Computed values

| crystal | symmetry | functional | result | lab value |
|---|---|---|---|---|
| monteponite (cadmium oxide) | - | LDA (VWN) | calculated band gap 0.00 eV | band gap 0.84 eV (rocksalt, 300 K, indirect) |
| Hg5S3Se2 | Cm | Stillinger-Weber (force field) | VRH shear modulus G 21.85 GPa; polycrystalline Young's modulus (Hill) 58.58 GPa | - |